DFT results

[hybrid DFT (HSE06)] rhombohedral BaPdAgZn (R3m, rhombohedral): calculated band gap = 0.00 eV
[hybrid DFT (HSE06)] monoclinic Cd₅BeS₃Te₃ (Cm, monoclinic): onset of strong absorption (10 per μm) = 3.212 eV, reflectance at 589 nm = 21.99 %, refractive index at 589 nm = 2.762, extinction coefficient at 589 nm = 0.099, refractive index at 193 nm = 2.245, extinction coefficient at 193 nm = 1.858
[OFR2] Ti3Al7 (P-1), Sn substituting for Al (site 3 of 4), 1 in 21 (remark: doubtful: it includes the strain energy of another functional's geometry): substitution energy = 0.77 eV
[DFT (r2SCAN)] Ba2CuO4 (I4/mmm), (001) surface, 6.4 Å film: surface energy = 0.39 J/m²
[DFT-PBEsol] TaMoSe₄, nanosheet: work function = 5.46 eV
[DFT-PBEsol] K2B4BiPO12 (P-1) (remark: doubtful): hole mass (harmonic mean over directions) = 3.318 m_e
[MACE-MPA-0 (machine-learned potential)] ZrTiN (Pmmn): energy of formation = -1.25 eV per atom
[DFT (LDA)] Ni5Zn2As (I4/mmm), (100) surface, 3.6 Å film (remark: doubtful: it includes the strain energy of another functional's geometry): surface energy = 2.10 J/m²
[rev-vdW-DF2] Sc₃Zr₂Co₂, (001) slab, thickness ≈ 15 Å, indices referred to the ordered cell, Lu substituted for the outermost Sc: density of states within about 0.2 eV of the Fermi level = 1.271 states/eV per atom
[PET-OMat-S (machine-learned potential)] MgZn5SeTe5 (P3m1), neutral Te vacancy (site 5 of 5), 36-atom cell, from the pure elements: defect formation energy = 3.11 eV
[r2SCAN+SOC] LaY5As6 (C2/m), neutral As interstitial, 36-atom cell: density of states within about 0.4 eV of the Fermi level = 0.136 states/eV per atom
[DFT (r2SCAN)] orthorhombic Sc₆Zn₄CdSi (Cmmm, orthorhombic): energy of formation = -0.45 eV per atom